First-principles data

| Crystal | Space group | Case | Functional | Remark | Result |
|---|---|---|---|---|---|
| WIr$_8$ | I4/mmm, No. 139 | - | LDA | doubtful: it includes the strain energy of another functional's geometry | enthalpy of formation -0.2 eV per atom |
| PtPdTe$_2$Se$_2$ | Pc, No. 7 | (010) face, film thickness 13.0 Å | HSE06 | - | calculated band gap 0.0 eV |
| CaNb$_6$Sn$_6$ | P6/mmm, No. 191 | Pb at the Sn position (site 2 of 3), substitution level 1/18 | r²SCAN+rVV10 | - | density of states within about 0.4 eV of the Fermi energy 0.469 states/eV per atom |
| Ag2ZnGeS4 | Pmn21 | - | HSE03 | - | electron effective mass m* 0.20 m₀ |
| ordered W$_{0.75}$Mo$_{0.25}$C | Imm2, No. 44 | (100) face, film thickness 7.2 Å | PBEsol | doubtful | density of states within about 0.2 eV of the Fermi energy 0.376 states/eV per atom |
| Al$_6$P$_5$Sb | C2, No. 5 | (100) face, film thickness 11.8 Å | r²SCAN+D3(BJ) | - | electron affinity χ 4.3 eV |
| Sc$_2$GeSe$_4$ | R3m, No. 160 | neutral vacancy on the Sc sublattice (site 2 of 2), 28 atoms per supercell | rVV10 | - | density of states within about 0.4 eV of the Fermi energy 0.285 states/eV per atom |
| HfZr$_2$TiS$_4$O$_4$ | C2, No. 5 | - | evGW0@r²SCAN | - | calculated band gap 1.9 eV |
| Ta$_4$Nb$_4$AsP$_7$ | Cm, No. 8 | neutral vacancy on the Nb sublattice (site 4 of 4), 32 atoms per supercell | r2SCAN | - | average nearest-neighbor outward relaxation at the defect site -0.015 Å; largest host-atom relaxation distance 0.061 Å |
| MgLa$_2$MoO$_6$ | R$\bar{3}$, No. 148 | neutral vacancy on the La sublattice, 30 atoms per supercell | r2SCAN | - | density of states within about 0.4 eV of the Fermi energy 0.275 states/eV per atom; spin polarisation of the electronic states near the Fermi level 78.66 %; net μ$_{spin}$ per cell 3 μ_B; maximum local spin moment 0.888 μ_B |
| Y$_3$PTe$_2$ | P$\bar{3}$m1, No. 164 | (10$\bar{1}$0) face, film thickness 7.1 Å | PBEsol | - | calculated band gap 0.0 eV |
| Mg$_2$Zn$_6$S$_5$Se$_3$ | P3m1, No. 156 | Al at the Zn position (site 3 of 6), substitution level 1/18 | HSE06 | doubtful: it includes the strain energy of another functional's geometry | ΔE$_{sub}$ 1.4 eV |
| Ir3Ni | I4/mmm | (100) surface, 5.6 Å film | HSE06 | - | workfunction 5.3 eV |
| La9Ru4In5 | I4/mmm | Zn substituting for In (8-fold site), 1 in 10 | HISS | - | density of states within about 0.4 eV of the Fermi energy 0.498 states/eV per atom |
| Li3PTe2Se2 | Pc | - | PET-OMat-S (machine-learned potential) | - | atomic volume 27 Å^3/atom |
| Nb$_3$W$_2$Mo | P4mm, No. 99 | (110) face, film thickness 9.0 Å | HSE12+SOC | - | density of states within about 0.2 eV of the Fermi energy 0.605 states/eV per atom |
| Al5P4Sb | I-4 | (100) surface, 8.8 Å film | SCAN+rVV10 | - | calculated band gap 0.4 eV |
| LaRu$_2$B$_2$ | Fddd, No. 70 | (010) face, film thickness 4.5 Å | HSE06 | doubtful: it includes the strain energy of another functional's geometry | surface energy per unit area 1.9 J m⁻² |
| Ti$_2$N$_2$O | Cmc2$_1$, No. 36 | (010) face, film thickness 6.0 Å | PBEsol | - | ionisation energy 4.8 eV |
| YHfPt$_6$ | P4/mmm, No. 123 | neutral vacancy on the Pt sublattice (next to 8 Pt and 4 Y), 32-site supercell, all Δμ = 0 relative to the elemental phases | r²SCAN+SOC | doubtful: it includes the strain energy of another functional's geometry | ΔE$_f$ 1.8 eV |
| MgZrIrIn | F$\bar{4}$3m, No. 216 | (110) face, film thickness 4.6 Å | SCAN+rVV10 | doubtful: it includes the strain energy of another functional's geometry | surface energy per unit area 1.7 J m⁻² |
| Cs2IrCl4Br2 | I4/mmm | (100) face, 14.8 Å thick film | N12 | - | magnetization M 0.1 μB/atom |
| Mg$_3$AgZn$_8$ | P3m1, No. 156 | - | r2SCAN | - | unit-cell edge length a 5.087 Å; lattice parameter c 8.407 Å |
| Nb2NiS4 | P-1 | - | r2SCAN | - | density of states within about 0.4 eV of the Fermi energy 0.643 states/eV per atom |